Simulation summary

## gas-phase dissociation InCl2(SMe)⁻ → InCl(SMe)⁻ + Cl
ωB97M-V//ωB97X-D3(BJ) results
remark: not checked against measurements
D(0 K): 2.96 eV

## breakup of the free negative ion Ir(O)H₂⁻ into IrH₂ and O⁻ fragments
ωB97M-V//ωB97X-D3(BJ) results
remark: not checked against measurements
D(0 K): 5.11 eV

## gas-phase dissociation GeMeBr3⁻ → GeBr3⁻ + CH3
ωB97M-V//ωB97X-D3(BJ) results
remark: not checked against measurements
D(0 K): 0.91 eV

## the gas-phase dissociation ZrCl(OEt)⁻ → ZrCl + OEt⁻
ωB97M-V//ωB97X-D3(BJ) results
remark: not checked against measurements; a ground state's spin is unsure
D(0 K): 4.74 eV

## gas-phase dissociation SiCl(NH3)⁻ (in loosely held pieces) → Si(NH3)⁻ (as loosely held pieces) + Cl
ωB97M-V//ωB97X-D3(BJ) results
remark: not checked against measurements
D(0 K): 4.34 eV

## gas-phase dissociation HfCp2H2⁻ → HfCpH2⁻ + Cp
ωB97M-V//ωB97X-D3(BJ) results
remark: not checked against measurements; a ground state's spin is unsure
D(0 K): 4.74 eV

## the gas-phase dissociation SiCl3(OSiH3)⁻ → SiCl2(OSiH3)⁻ + Cl
ωB97M-V//ωB97X-D3(BJ) results
remark: not checked against measurements
D(0 K): 2.54 eV

## gas-phase dissociation SiMe3(NC4H8)⁺ → SiMe3 + NC4H8⁺ (rearranged), ligand: pyrrolidino
ωB97M-V//ωB97X-D3(BJ) results
remark: not checked against measurements
D(0 K): 2.05 eV

## gas-phase dissociation As(OMe)⁻ → As⁻ + OCH3
ωB97M-V//ωB97X-D3(BJ) results
remark: not checked against measurements
D(0 K): 2.78 eV

## the gas-phase dissociation ScCl3(NHMe2)⁺ (in loosely held pieces) → ScCl2(NHMe2)⁺ + Cl
ωB97M-V//ωB97X-D3(BJ) results
remark: not checked against measurements
D(0 K): 1.83 eV

## gas-phase dissociation Rh(allyl)(CO)⁻ → Rh(allyl)⁻ + CO
ωB97M-V//ωB97X-D3(BJ) results
remark: not checked against measurements
D(0 K): 2.49 eV

## gas-phase dissociation Ru(allyl)Cl(CO)3⁺ → RuCl(CO)3 + allyl⁺
ωB97M-V//ωB97X-D3(BJ) results
remark: not checked against measurements
D(0 K): 2.15 eV

## reaction W(CO)₂⁺(g) → W(CO)(g) + CO⁺(g)
ωB97M-V//ωB97X-D3(BJ) results
remark: not checked against measurements; a ground state's spin is unsure
D(0 K): 9.14 eV

## SiCl(SH)⁺ formation from gaseous SiCl₂(SH)⁺ by neutral loss of Cl
ωB97M-V//ωB97X-D3(BJ) results
remark: not checked against measurements
D(0 K): 4.52 eV

## the gas-phase dissociation BH2(OH2)⁻ (in loosely held pieces) → BH2⁻ + H2O
ωB97M-V//ωB97X-D3(BJ) results
remark: not checked against measurements; a ground state's spin is unsure
D(0 K): 3.87 eV

## the gas-phase dissociation PH(SiH3)⁻ → P(SiH3) + H⁻
ωB97M-V//ωB97X-D3(BJ) results
remark: not checked against measurements
D(0 K): 4.36 eV

## CH₂I⁺ + CH₃ dissociation channel of isolated C₂H₅I⁺, parent molecule: iodoethane
ωB97M-V//ωB97X-D3(BJ) results
remark: not checked against measurements
D(0 K): 3.05 eV

## gas-phase dissociation SiH3Et⁺ → SiH3 + C2H5⁺
ωB97M-V//ωB97X-D3(BJ) results
remark: not checked against measurements
D(0 K): 1.89 eV

## gas-phase dissociation PCl2(OtBu)⁺ → PCl(OtBu) + Cl⁺
ωB97M-V//ωB97X-D3(BJ) results
remark: not checked against measurements
D(0 K): 7.66 eV

## gas-phase reaction ZrCl(NH₂)₂⁻ → ZrCl(NH₂)⁻ + NH₂
ωB97M-V//ωB97X-D3(BJ) results
remark: not checked against measurements
D(0 K): 4.03 eV

## the gas-phase dissociation Mo(Me-amd)⁺ → Mo⁺ + Me-amd, Me-amd: N,N'-dimethylacetamidinato
ωB97M-V//ωB97X-D3(BJ) results
remark: not checked against measurements
D(0 K): 4.41 eV

## the gas-phase dissociation SiMe3(nBu)⁺ → SiMe2(nBu) + CH3⁺
ωB97M-V//ωB97X-D3(BJ) results
remark: not checked against measurements
D(0 K): 5.05 eV

## gas-phase dissociation WCp(CO)2(NO)⁺ → WCp(CO)2 + NO⁺
ωB97M-V//ωB97X-D3(BJ) results
remark: not checked against measurements; far from the other functionals; a ground state's spin is unsure
D(0 K): 5.64 eV

## ZnI⁺ formation from gaseous ZnClI⁺ by neutral loss of Cl
ωB97M-V//ωB97X-D3(BJ) results
remark: not checked against measurements
D(0 K): 2.70 eV

## Si-atom loss from Si(SiCl₃)⁻ to give SiCl₃⁻ in the gas phase
ωB97M-V//ωB97X-D3(BJ) results
remark: not checked against measurements
D(0 K): 2.12 eV

## gas-phase dissociation SiF(OMe)3⁺ → Si(OMe)3 + F⁺
ωB97M-V//ωB97X-D3(BJ) results
remark: not checked against measurements
D(0 K): 14.52 eV

## gas-phase dissociation CHF2CH2⁻ (in loosely held pieces) → CHF2 + CH2⁻, parent molecule: 2,2-difluoroethyl radical
ωB97M-V//ωB97X-D3(BJ) results
remark: not checked against measurements
D(0 K): 5.65 eV

## the gas-phase dissociation MoCl5(NHMe)⁺ → MoCl4(NHMe) + Cl⁺
ωB97M-V//ωB97X-D3(BJ) results
remark: not checked against measurements; the ion is at best metastable
D(0 K): 5.01 eV

## VO + Cl⁺ dissociation channel of isolated VOCl⁺
ωB97M-V//ωB97X-D3(BJ) results
remark: not checked against measurements
D(0 K): 8.61 eV

## gas-phase dissociation AlH(OMe)2⁻ → AlH(OMe) + OCH3⁻
ωB97M-V//ωB97X-D3(BJ) results
remark: not checked against measurements; the ion is at best metastable
D(0 K): 3.37 eV

## the gas-phase dissociation InCl2(SMe)⁻ → InCl2 + SMe⁻
ωB97M-V//ωB97X-D3(BJ) results
remark: not checked against measurements
D(0 K): 2.98 eV

## SnCl₃⁺ formation from gaseous SnCl₄⁺ by neutral loss of Cl
ωB97M-V//ωB97X-D3(BJ) results
remark: not checked against measurements
D(0 K): 0.96 eV